compound; theory; height of the lowest X or L conduction-band minimum [eV]
GaSb at +1.4% strain; HSE with spin-orbit coupling, exact exchange interpolated by composition; 0.250
AlIn₃Sb₄ at a strain of +0.7%; HSE with spin-orbit coupling, exact exchange interpolated by composition; 0.391
Ga₃InAs₄ at a strain of +1.2%; HSE with spin-orbit coupling, exact exchange interpolated by composition; 0.581